C3H7NO2Te in P2_12_12_1, No. 19
functional: r2SCAN+D3(BJ)
heat of formation: -0.40 eV atom⁻¹